DFT results

the reaction Ru(cymene)(tmm)(g) + 4 H2(g) → Ru(s) + 7 C2H4(g), cymene: p-cymene, tmm: trimethylenemethane by r²SCAN+rVV10//rev-vdW-DF2 (remark: this method missed its lab check, putting depositions too far uphill) => electronic reaction energy 2.24 eV, reaction free energy with each gas at 1 bar (200 °C) 0.19 eV, reaction free energy with each gas at 1 bar (300 °C) -0.29 eV, reaction free energy with each gas at 1 bar (400 °C) -0.76 eV
the reaction Ni(iPr-dad)2(g) + 2/3 Si3H8(g) → NiSi2(s) + 4 CH3C(CH2)NH2(g) + 2 C2H4(g) + 2/3 H2(g), iPr-dad: 1,4-diisopropyl-1,4-diazabutadiene by optB88-vdW//rev-vdW-DF2 (remark: this method missed its lab check, putting depositions too far uphill) => electronic reaction energy 0.85 eV, reaction free energy with each gas at 1 bar (200 °C) -3.19 eV, reaction free energy with each gas at 1 bar (300 °C) -4.03 eV, reaction free energy with each gas at 1 bar (400 °C) -4.86 eV
the reaction Ir(acac)3(g) + 69/2 H2O2(g) → Ir(s) + 15 CO2(g) + 45 H2O(g), acac: acetylacetonate by optB88-vdW//rev-vdW-DF2 (remark: this method missed its lab check, putting depositions too far uphill) => electronic reaction energy -105.74 eV, reaction free energy with each gas at 1 bar (200 °C) -122.70 eV, reaction free energy with each gas at 1 bar (300 °C) -126.03 eV, reaction free energy with each gas at 1 bar (400 °C) -129.28 eV
reaction 2 Ni(iPr-dad)2(g) + SiCl4(g) → Ni2Si(s) + 4 CH3CN(g) + 10 C2H4(g) + 4 HCN(g) + 2 H2(g) + 4 HCl(g), iPr-dad: 1,4-diisopropyl-1,4-diazabutadiene by optB88-vdW//rev-vdW-DF2 (remark: this method missed its lab check, putting depositions too far uphill) => electronic reaction energy 19.59 eV, reaction free energy with each gas at 1 bar (200 °C) 0.93 eV, reaction free energy with each gas at 1 bar (300 °C) -2.47 eV, reaction free energy with each gas at 1 bar (400 °C) -5.85 eV
the reaction Rh(C2H4)2(acac)(g) + 3 (CH3)2NNH2(g) → Rh(s) + 3 CH3NCH2(g) + 2 C2H4(g) + 3 HCN(g) + 2 CO(g) + 13/2 H2(g), acac: acetylacetonate by optB88-vdW//rev-vdW-DF2 (remark: this method missed its lab check, putting depositions too far uphill) => electronic reaction energy 8.36 eV, reaction free energy with each gas at 1 bar (200 °C) -2.35 eV, reaction free energy with each gas at 1 bar (300 °C) -4.16 eV, reaction free energy with each gas at 1 bar (400 °C) -5.99 eV
reaction MoO2(acac)2(g) → Mo(s) + 2 C2H2(g) + 6 CO(g) + 5 H2(g), acac: acetylacetonate by rev-vdW-DF2 (remark: this method missed its lab check, putting depositions too far uphill) => electronic reaction energy 15.24 eV, reaction free energy with each gas at 1 bar (200 °C) 5.29 eV, reaction free energy with each gas at 1 bar (300 °C) 3.55 eV, reaction free energy with each gas at 1 bar (400 °C) 1.81 eV
reaction Pt(PF3)4(g) + SiH3CH3(g) → PtSi(s) + 4 PF3(g) + H2(g) + CH4(g) by RPBE//rev-vdW-DF2 (remark: this method missed its lab check, putting depositions too far uphill) => electronic reaction energy -0.12 eV, reaction free energy with each gas at 1 bar (200 °C) -3.09 eV, reaction free energy with each gas at 1 bar (300 °C) -3.65 eV, reaction free energy with each gas at 1 bar (400 °C) -4.21 eV
MoSi2 deposition via MoI4(g) + 3 SiH3N(CH3)2(g) → MoSi2(s) + SiI4(g) + 3 CH3NCH2(g) + 6 H2(g) by r²SCAN+rVV10//rev-vdW-DF2 (remark: this method missed its lab check, putting depositions too far uphill) => electronic reaction energy 1.66 eV, reaction free energy with each gas at 1 bar (200 °C) -2.25 eV, reaction free energy with each gas at 1 bar (300 °C) -2.92 eV, reaction free energy with each gas at 1 bar (400 °C) -3.60 eV